First-principles data

formula, case, functional, remark, ⁷¹Ga quadrupole coupling constant (C_Q) [MHz]
non-crystalline In–Ga–Zn oxide with [In]:[Ga]:[Zn] = 1:4:1, "Ga atom (bonded to 4 O; 3.21 Å from the defect) at interstitial H (charge -1; as H on metal; nearest metals Ga at 1.6 Å, Zn at 2.7 Å, Ga at 3.1 Å, Ga at 3.2 Å and Zn at 3.3 Å)", HSE06 on r²SCAN geometries, such values missed their lab check; a learned potential made the glass; usually not the lowest form at this charge, -9.4